Computed values

crystal  symmetry  case  theory  remark  result
ferroelectric orthorhombic HfO₂  -  N on the O site (NO), oxygen site having 3 hafnium neighbours, mean distance 2.10 Å, excess of spin-up over spin-down worth 0 μB at charge +3 and 1 μB at charge +2  r2SCAN + one-dimensional multiphonon theory with HSE06 coupling  it has rearranged away from the named sites; the carrier changes its orbital on the way; one vibration describes it poorly; from an extrapolated curve; near or past the s-wave limit, so it only shows fast capture; such values missed their lab check badly, and real capture can be far faster  electron capture cross section by direct multiphonon emission at 300 K for the defect in charge state +3 5.2e-13 cm²
gallium nitride GaN  -  pair made of interstitial H and F on the N site (Hᵢ–F_{N}), M_tot = 0 μ_B at q = +3, M_tot = 1 μ_B at q = +2  r2SCAN + one-dimensional multiphonon theory with HSE06 coupling  one charge is never the lowest (negative U); the pair isn't bound at some charges; one vibration describes it poorly; the repulsion is overstated; such values missed their lab check badly, and real capture can be far faster  hole trapping cross-section at 300 K, direct multiphonon mechanism, trap charge +2 before capture 7.2e-22 cm²
sapphire (Al₂O₃)  -  Zn on the Al site (ZnAl), M_tot = 2 μ_B at q = +1, M_tot = 1 μ_B at q = 0  r2SCAN + one-dimensional multiphonon theory with HSE06 coupling  the carrier changes its orbital on the way; a real capture probably passes through an excited state; such values missed their lab check badly, and real capture can be far faster  hole trapping cross-section at 300 K, direct multiphonon mechanism, trap charge 0 before capture 2.9e-16 cm²
4H-SiC  -  pair made of a C self-interstitial and Cl on the C site (Cᵢ–Cl_{C}), C_h site, net magnetic moment 0 μB at q = +1 and 1 μB at q = 0, not the lowest-energy form but a metastable one at q = +1  r2SCAN + one-dimensional multiphonon theory with HSE06 coupling  it has rearranged away from the named sites; other routes probably dominate; such values missed their lab check badly, and real capture can be far faster  hole trapping cross-section at 300 K, direct multiphonon mechanism, trap charge 0 before capture 5.4e-22 cm²
hexagonal La2O3  P-3m1  C on O's site, net spin 0 μB at charge +6 and 1 μB at charge +5, in a metastable form at charge +6  r2SCAN + one-dimensional multiphonon theory with HSE06 coupling  one charge is never the lowest (negative U); an unsure charge correction; the host also self-traps holes; other routes probably dominate; the repulsion is overstated; such values missed their lab check badly, and real capture can be far faster  hole trapping cross-section at 300 K, direct multiphonon mechanism, trap charge +5 before capture 1.4e-24 cm²
zinc-blende Si₀.₅Ge₀.₅  -  pair made of interstitial H and Ga on the Si site (Hᵢ–Ga_{Si}), atomically ordered alloy, net magnetization 1 μB/cell (q = -1), 0 μB/cell (q = -2), metastable structure at q = -1  HISS + one-dimensional multiphonon theory with HSE06 coupling  one charge is never the lowest (negative U); the pair isn't bound at some charges; other routes probably dominate; such values missed their lab check badly, and real capture can be far faster  electron capture cross section by direct multiphonon emission at 300 K for the defect in charge state -1 2.8e-18 cm²
β-Si₃N₄  -  pair made of C on the Si site and C on the Si site (CSi–CSi), M_tot = 1 μ_B at q = -1, M_tot = 0 μ_B at q = -2, metastable state at q = -2  DD-r2SCAN + one-dimensional multiphonon theory with HSE06 coupling  one charge is never the lowest (negative U); depends on where the coupling is taken; such values missed their lab check badly, and real capture can be far faster  electron capture cross section by direct multiphonon emission at 300 K for the defect in charge state -1 2.9e-19 cm²
α-quartz GeO2  P3121  interstitial H, net spin 1 μB at charge 0 and 0 μB at charge -1  HSE06 + one-dimensional multiphonon theory  one charge is never the lowest (negative U); one vibration describes it poorly; from an extrapolated curve; other routes probably dominate; depends on where the coupling is taken; such values missed their lab check badly, and real capture can be far faster  hole trapping cross-section at 300 K, direct multiphonon mechanism, trap charge -1 before capture 1.3e-19 cm²; hole trapping cross-section at 150 K, direct multiphonon mechanism, trap charge -1 before capture 2.9e-20 cm²; hole trapping cross-section at 450 K, direct multiphonon mechanism, trap charge -1 before capture 7.7e-19 cm²; hole trapping coefficient at 300 K via direct multiphonon emission, trap charge state -1 prior to capture 4.8e-13 cm³/s; local Arrhenius activation energy of the cross-section for capturing a hole at charge -1, near 300 K 0.09 eV
beta-Ga2O3  C2/m  S on O's site, on the O site with 3 Ga neighbours at a mean 1.91 Å, net spin 1 μB at charge +1 and 0 μB at charge 0  DD-r2SCAN + one-dimensional multiphonon theory with HSE06 coupling  one charge is never the lowest (negative U); the host also self-traps holes; such values missed their lab check badly, and real capture can be far faster  hole trapping cross-section at 300 K, direct multiphonon mechanism, trap charge 0 before capture 4.2e-16 cm²
bixbyite In₂O₃  Ia3̄, cubic  Ca on the In site (CaIn), indium site having 6 oxygen neighbours, mean distance 2.18 Å, excess of spin-up over spin-down worth 1 μB at charge 0 and 0 μB at charge -1  DD-r2SCAN + one-dimensional multiphonon theory with HSE06 coupling  the same atoms are lower as another defect; the host also self-traps holes; from an extrapolated curve; near or past the s-wave limit, so it only shows fast capture; such values missed their lab check badly, and real capture can be far faster  hole trapping cross-section at 300 K, direct multiphonon mechanism, trap charge -1 before capture 1.8e-13 cm²
Si  -  pair made of a substitutional As impurity and a substitutional As impurity (AsSi–AsSi), M_tot = 0 μ_B at q = +2, M_tot = 1 μ_B at q = +1  DD-r2SCAN + one-dimensional multiphonon theory with HSE06 coupling  the pair isn't bound at some charges; other routes probably dominate; such values missed their lab check badly, and real capture can be far faster  hole trapping cross-section at 300 K, direct multiphonon mechanism, trap charge +1 before capture 4.1e-23 cm²
antiferrodistortive SrTiO₃  -  Os on the Ti site (OsTi), M_tot = 2 μ_B at q = +2, M_tot = 3 μ_B at q = +1  DD-r2SCAN + one-dimensional multiphonon theory with HSE06 coupling  the carrier changes its orbital on the way; depends on the cell's size; may include a distortion of the host itself; from an extrapolated curve; such values missed their lab check badly, and real capture can be far faster  hole trapping cross-section at 300 K, direct multiphonon mechanism, trap charge +1 before capture 5e-17 cm²